Calculated properties

Q: What does r2SCAN meta-GGA give for the In<sub>2</sub>AlNP<sub>2</sub> (11-20) surface (P3m1) (d<sub>slab</sub> = 5.8 Å)?
A: The surface energy is 0.86 J/m².

Task: estimate the optB88-vdW result for a (001)-oriented surface of PdAs<sub>2</sub> (palladium diarsenide) (Pa-3) (d<sub>slab</sub> = 6.0 Å) (remark: doubtful: it includes the strain energy of another functional's geometry).
Answer: surface energy 0.92 J/m²

Task: estimate the r2SCAN meta-GGA result for the (001) surface of B19 MoIr (Pmma) (9.7 Å film) (remark: doubtful: it includes the strain energy of another functional's geometry).
Answer: surface energy 2.63 J/m²

Task: estimate the DFT (PBE) result for the CaBe<sub>2</sub>Ge<sub>2</sub> (100) surface (P4/nmm) (d<sub>slab</sub> = 6.0 Å).
Answer: surface energy 0.93 J/m²

Q: What does DFT (PBE) give for the fcc calcium (110) surface (Fm-3m) (d<sub>slab</sub> = 13.5 Å)?
A: The surface energy is 0.53 J/m².

Q: What does r2SCAN meta-GGA give for the (100) surface of TlSe-type TlInS2 (I4/mcm) (7.7 Å film)?
A: The surface energy is 0.21 J/m².

Task: estimate the DFT (PBEsol) result for the γ-tin(II) fluoride (001) surface (P4<sub>1</sub>2<sub>1</sub>2) (d<sub>slab</sub> = 6.1 Å).
Answer: surface energy 0.38 J/m²

Task: estimate the MACE-MPA-0+D3(BJ) (machine-learned potential) result for the CdZnO<sub>2</sub> (010) surface (Cm) (d<sub>slab</sub> = 6.8 Å).
Answer: surface energy 0.98 J/m²

Task: estimate the DFT-LDA result for the (0001) surface of Ni3Sn (P63/mmc) (6.3 Å film) (remark: doubtful: it includes the strain energy of another functional's geometry).
Answer: surface energy 2.09 J/m²

Q: What does PET-MAD-S 1.6 (machine-learned potential) give for the Si<sub>2</sub>CGe (11-20) surface (R3m) (d<sub>slab</sub> = 6.7 Å)?
A: The surface energy is 0.71 J/m².

Q: What does DFT (PBE) give for the (10-10) surface of wurtzite GaP (P63mc) (13.4 Å film)?
A: The surface energy is 0.64 J/m².
Measurements on GaP (F-43m) find a surface energy of 1.5 J/m² (single crystal, (110) face, indentation bend fracture).

Q: What does r2SCAN meta-GGA give for the (100) surface of D022 VPt3 (I4/mmm) (7.7 Å film) (remark: doubtful: it includes the strain energy of another functional's geometry)?
A: The surface energy is 2.40 J/m².

Q: What does rSCAN give for the hcp scandium (0001) surface (P6<sub>3</sub>/mmc) (d<sub>slab</sub> = 20.3 Å) (remark: doubtful: it includes the strain energy of another functional's geometry)?
A: The surface energy is 1.35 J/m².

Q: What does PBE+D3(BJ) give for the Al<sub>3</sub>BP<sub>4</sub> (010) surface (Cm) (d<sub>slab</sub> = 3.7 Å) (remark: doubtful: it includes the strain energy of another functional's geometry)?
A: The surface energy is 0.86 J/m².

Q: What does DFT (PBE) give for the (100) surface of CoNi2Si6 (Immm) (3.8 Å film)?
A: The surface energy is 1.39 J/m².

Task: estimate the DFT (PBEsol) result for the (010) surface of Sr2ZnWO6 (P21/c) (11.4 Å film) (remark: doubtful: it includes the strain energy of another functional's geometry).
Answer: surface energy 1.45 J/m²

Task: estimate the SevenNet-0 (machine-learned potential) result for the MgMnGe (001) surface (P4/nmm) (d<sub>slab</sub> = 19.3 Å).
Answer: surface energy 0.30 J/m²

Task: estimate the r2SCAN meta-GGA result for the LaCo<sub>2</sub>Ge<sub>2</sub> (100) surface (I4/mmm) (d<sub>slab</sub> = 4.0 Å).
Answer: surface energy 1.51 J/m²

Q: What does WC give for the (111) surface of cubic SrF2 (Fm-3m) (13.3 Å film) (remark: doubtful: it includes the strain energy of another functional's geometry)?
A: The surface energy is 0.36 J/m².
In experiments on it, the surface energy is 0.356 J/m² (single crystal, (111) face, cleavage).

Q: What does TPSS give for the Mg<sub>3</sub>ZnO<sub>4</sub> (11-20) surface (P3m1) (d<sub>slab</sub> = 4.8 Å) (remark: doubtful: it includes the strain energy of another functional's geometry)?
A: The surface energy is 1.29 J/m².

Q: What does PET-OMat-S (machine-learned potential) give for the Ge<sub>2</sub>Sc<sub>2</sub>SeTe<sub>4</sub> (010) surface (Cm) (d<sub>slab</sub> = 5.8 Å)?
A: The surface energy is 0.10 J/m².

Task: estimate the DFT-LDA result for the NbWO<sub>4</sub> (100) surface (Cmmm) (d<sub>slab</sub> = 3.5 Å).
Answer: surface energy 1.72 J/m²

Q: What does DFT (PBEsol) give for the (100) surface of PtPdGeSi (Pmn21) (5.3 Å film)?
A: The surface energy is 1.50 J/m².

Q: What does vdW-DF-cx give for the Si<sub>3</sub>Ge<sub>2</sub>C<sub>3</sub> (110) surface (Fmm2) (d<sub>slab</sub> = 9.5 Å) (remark: doubtful: it includes the strain energy of another functional's geometry)?
A: The surface energy is 1.89 J/m².